SnSO3 (space group P21/m)
functional: LDA
lowest zone-center optical phonon frequency (negative if imaginary): 64.61 cm-1

TaRhCo2 intermetallic (space group P4/mmm, no. 123)
functional: PET-OMat-S (machine-learned potential)
lowest zone-center optical phonon frequency (negative if imaginary): 134.8 cm-1